Q: What does r2SCAN+rVV10 give for HgNp(SO4)2 in P-3m1, trigonal?
A: The nearest-neighbour bond length d(S–O) is 1.42 Å, the nearest-neighbour bond length d(Np–O) is 2.24 Å and the nearest-neighbour bond length d(Hg–O) is 3.14 Å.

Q: What does r2SCAN meta-GGA give for ordered W0.5Mo0.5Rh3 in P-6m2, hexagonal?
A: The nearest-neighbour bond length d(Mo–Rh) is 2.68 Å and the nearest-neighbour bond length d(W–Rh) is 2.68 Å.

Task: estimate the r2SCAN meta-GGA result for Pr2ZnGeO6 in R-3, rhombohedral.
Answer: nearest-neighbour bond length d(Ge–O) 1.89 Å, nearest-neighbour bond length d(Zn–O) 2.07 Å and nearest-neighbour bond length d(Pr–O) 2.39 Å

Q: What does r2SCAN+rVV10 give for C9H12LiNO3 in P-1, triclinic?
A: The nearest-neighbour bond length d(C–H) is 1.07 Å, the nearest-neighbour bond length d(C–O) is 1.24 Å, the nearest-neighbour bond length d(C–N) is 1.38 Å and the nearest-neighbour bond length d(Li–O) is 1.88 Å.

Q: What does r2SCAN meta-GGA give for Nb2MnAl3 in P63/mmc, hexagonal?
A: The shortest Al–Al bond length is 2.53 Å, the nearest-neighbour bond length d(Mn–Al) is 2.54 Å and the nearest-neighbour bond length d(Nb–Al) is 2.94 Å.

Task: estimate the r2SCAN+rVV10 result for Y2SnTe in I41/amd.
Answer: nearest-neighbour bond length d(Y–Sn) 3.04 Å and nearest-neighbour bond length d(Y–Te) 3.09 Å

Q: What does r2SCAN meta-GGA give for Ba3PbO4 in C2/m, monoclinic?
A: The nearest-neighbour bond length d(Pb–O) is 2.20 Å and the nearest-neighbour bond length d(Ba–O) is 2.50 Å.

Q: What does r2SCAN meta-GGA give for SrLaAu2 in Amm2, orthorhombic?
A: The shortest Au–Au bond length is 3.10 Å, the nearest-neighbour bond length d(Sr–Au) is 3.14 Å and the nearest-neighbour bond length d(La–Au) is 3.19 Å.